DFT results

With r2SCAN+rVV10, we obtain for a surface Ru atom (bonded to H and 9 Ru, and to C and Si of the adsorbate; 0.1 Å above the adsorbate-free surface's top heavy atom) beside reacted SiMe3Cl (split into C3H9Si (on Ru) and Cl (on Ru)) on pristine Ru(0001) (coverage 0.99 per nm²) (remark: other products may be lower) an interatomic distance between bonded Ru and H atoms of 2.05 angstrom, a smallest bonded Ru–Ru distance of 2.62 angstrom, a Ru-Ru bond length (max) of 2.76 angstrom, a length of the Ru-C bond to the adsorbed species of 2.49 angstrom and a length of the Ru-Si bond to the adsorbed species of 2.64 angstrom.